Calculated properties

| crystal | symmetry | system | method | remark | net spin moment [Bohr magnetons per atom] |
|---|---|---|---|---|---|
| tetragonal MnCu4ZnInGa | P4/mmm, #123 | - | LDA | - | 0.39 |
| Mn6NiAs2 | P-62m | - | HSE06 | - | 3.06 |
| monoclinic Mn2Fe5Ni3 | P2/m, #10 | - | rev-vdW-DF2 | doubtful | 0.88 |
| orthorhombic Fe4Co4PtNi | Amm2, #38 | - | v2-sregTM | - | 1.82 |
| Ni12AlAgCu2 | P-1 | +1.5% biaxial strain in the (010) plane | r²SCAN | - | 0.42 |
| hexagonal UCoAl | P-62m, #189 | - | GGA-PBEsol | - | 0.32 |
| cubic TiCo | Pm-3m, #221 | -2% (110) biaxial strain | rev-vdW-DF2 | - | 0.27 |
| tetragonal VFe6Ni7 | P4/mmm, #123 | - | BEEF-vdW | - | 1.37 |
| tetragonal Mn2Ir2Co2GaSi | P-4m2, #115 | +1.5% (001) biaxial strain | GGA-PBEsol | - | 1.13 |
| cubic Cs2InCrI6 | Fm-3m, #225 | - | LDA | not the ground state | 0.30 |
| cubic Co2InGe | Fm-3m, #225 | - | HSE06 | - | 0.49 |
| Zr2WCo3AlGe2 | Pm | - | r²SCAN | - | 0.20 |
| tetragonal FeCo2Ni | P4/mmm, #123 | - | r²SCAN-L | - | 1.63 |
| tetragonal SrCrO2 | P4/mmm, #123 | +1% (100) biaxial strain | r²SCAN | - | 0.00 |
| monoclinic MnRuBr6 | C2/m, #12 | -0.8% (010) biaxial strain | rev-vdW-DF2 | - | 0.69 |
| tetragonal Lu2FeO4 | I4/mmm, #139 | at the lattice parameters of La2FeO4 | r²SCAN | - | 0.52 |